1. the reaction Ir(CH2CHCH2)(CO)3* → Ir(CH2CHCH)(CO)3* + H* on Al/Ir-terminated IrAl(110): rev-vdW-DF2 (remark: this method missed its lab check) forward activation barrier from the adsorbed reactant 0.87 eV, transition-state energy referenced to the vapour-phase reactant -2.74 eV
2. amorphous In-Zn oxide (In:Zn = 1:3), O atom (of a hydroxyl; neighbours Zn at 2.16 Å (which has 4 O), In at 2.25 Å (5 O), Zn at 2.26 Å (5 O); H at 0.974 Å; 0.97 Å from the defect) at interstitial H (charge +1; as a hydroxyl; nearest metals Zn at 2.2 Å, Zn at 2.3 Å, In at 2.7 Å, In at 2.8 Å and Zn at 2.9 Å): LAK on r²SCAN geometries (remark: such values missed their lab check; a learned potential made the glass) NQCC C_Q for ¹⁷O -5.89 MHz, asymmetry ηQ of the quadrupole coupling tensor 0.24
3. monoclinic Ga2O3, W on the Ga site, Ga site in a shell of 6 O, mean radius 2.00 Å, charge states +2 and +1 with net moments of 1 μB and 2 μB respectively: HISS ΔQ in the one-dimensional configuration coordinate diagram (+2/+1) 1.79 amu^½ Å, largest single-atom relaxation between charge states +2 and +1 0.14 Å
4. interstitial Na in amorphous Zr2Al2O7, q = +1, average of the lowest-energy sites of the cells: r²SCAN (remark: a learned potential made the glass) QTAIM charge of Na 0.86 e, M_tot 0 μ_B
5. transition state for O diffusion into Al-terminated Al3Ti(110), O at 1.4 at./nm², between its strongest binding sites 0 to 2.15 Å and 2.15 to 5 Å under the surface: rev-vdW-DF2 height of the oxygen atom over the uppermost atoms of the pristine surface -3.01 Å, O–Al nearest-neighbour distance 1.82 Å, O–Ti nearest-neighbour distance 1.88 Å, Bader net atomic charge Q(O) -1.64 e
6. amorphous Si3N4 with 4.3 NH2 and 4.3 NH per nm², reaction C11H19O2* + H2 → Hthd + H* at a full inhibitor layer of 2,2,6,6-tetramethyl-3,5-heptanedione (enol) (bound by Hthd + NH2* → C11H19O2* + NH3; 1.7 per nm²), 1.16 nm² cell, gas at 10 Pa: transition-state theory on optB88-vdW//r²SCAN+rVV10 (remark: r2SCAN+rVV10 missed its lab check on layers' densities and losses; its edge-sharing tetrahedra may be unusually reactive; one patch of a glass that a learned potential made; the slab has a lower form) activation energy from the local Arrhenius slope for gaseous product desorption at 250 °C 1.02 eV, log10(k_des/s⁻¹) of the gaseous product at 250 °C 8.4
7. clean p(2×2)-reconstructed Si(100) surface with asymmetric (buckled) dimers after uptake of 5.1 H atoms/nm², removal of one surface atom as SiH4(g), 1.18 nm² supercell: r²SCAN+rVV10 (remark: not checked against measurements; an upper bound) minimum removal energy over the sites sampled, any ligands coming from the surface 5.83 eV
8. HfO2 + 6.25 at.% Ce (cation basis), orthorhombic Pbca, antipolar, in-plane cell vectors of the polar phase's (111) plane scaled by -2% biaxial strain, own orientation of lowest energy, one special quasi-random Hf30Ce2O64 cell: GGA-PBEsol (remark: not checked against measurements) energy referenced to the polar Pca21 film -13.3 meV per formula unit
9. solution-phase equilibrium C3H4N2 + [Cd(H2O)7]²⁺ ⇌ [Cd(C3H4N2)(H2O)5]²⁺ + 2 H2O (solvent: water), ligand, in any protonation state: imidazole: ωB97M-V/C-PCM//B3LYP-D4 with no outer waters (remark: the same calculation in ωB97M-V/SMD missed its lab check) log10 of the association constant at 25 °C 6.2
10. gas-phase reaction SiH3(NSi2H6) + H2O → SiH3(OH) + disilazane, NSi2H6: disilylamido: ωB97M(2)//PBE0-D3(BJ) (remark: not checked against measurements) ΔH_rxn at 298 K -23.1 kJ/mol
11. adsorbed SiH3OC(CH3)(CHC(CH3)(O)) on CoSi2(110) with Co/Si termination: optB88-vdW//rev-vdW-DF2 (remark: the same calculation in rev-vdW-DF2 missed its lab check on binding energies; a lower, chelated state may have been missed; some starts fell apart, so it may be short-lived) harmonic-oscillator adsorption free energy at 10 Pa, 200 °C -0.45 eV, harmonic-oscillator adsorption free energy at 10 Pa, 300 °C -0.14 eV, harmonic-oscillator adsorption free energy at 10 Pa, 400 °C 0.17 eV
12. reaction of [Ni(H2O)6]²⁺ with C2F3O2⁻ in water to give [Ni(C2F3O2)(H2O)5]⁺ and H2O, ligand, in any protonation state: trifluoroacetate: r²SCAN-D4/SMD//B3LYP-D4 with no outer waters (remark: the same calculation in ωB97M-V/SMD missed its lab check; the method's mean absolute error on like measurements is 8.8 log units) log10 of the association constant at 25 °C 4.2
13. reaction Al(C2H5)3(g) + 1/3 [CuI]3(g) → Cu(s) + Al(C2H5)2I(g) + 1/2 C2H4(g) + 1/2 C2H6(g): RPBE//rev-vdW-DF2 (remark: this method missed its lab check, putting depositions too far uphill) reaction energy (electronic) -0.75 eV, Gibbs reaction energy at 200 °C, all gases at 1 bar each -1.12 eV, Gibbs reaction energy at 300 °C, all gases at 1 bar each -1.20 eV, Gibbs reaction energy at 400 °C, all gases at 1 bar each -1.27 eV
14. aqueous equilibrium [LaF4(H2O)3]⁻ ⇌ [LaF4(OH)(H2O)]²⁻ + H2O + H⁺: ωB97M-V/SMD//B3LYP-D4 with 12 explicit outer waters (remark: this method missed its lab check; the method's mean absolute error on like measurements is 1.6 log units) −log Ka at 25 °C 18.0, ΔG°_rxn(25 °C) 102.9 kJ/mol
15. sapphire (Al2O3), Zn on the Al site, charge 0, spin 1/2, about C1 symmetry, nucleus: Zn with 6 O at 1.92 to 2.12 Å, part of the defect, 2.08 Å from the atom with the most spin: r²SCAN on HSE06 geometries eQV_zz/h (⁶⁷Zn) 34.2 MHz, spin density integrated over the atom's Voronoi cell 0.141 electrons
16. single Sn atom on free-standing graphene with a six-atom vacancy (one ring removed) whose 6 edge atoms are each terminated by one F: RPBE on r²SCAN+rVV10 geometries (remark: the same calculation in r2SCAN+rVV10 missed its lab check; a lower state that displaces an atom of the sheet isn't counted) depth of the deepest binding site below the free-atom energy (positive if bound) -0.05 eV, energy of the lowest-energy site referenced to the adatom on the pristine sheet 0.02 eV